DFT results

Compound & System & Functional & Hirshfeld charge on the Ga atom [e] & Hirshfeld charge on each cyclopentadienyl ligand [e] \\
\hline
gaseous GaCp3 & name: tris(cyclopentadienyl)gallium & ωB97X-D3(BJ) & 0.49 & -0.16 \\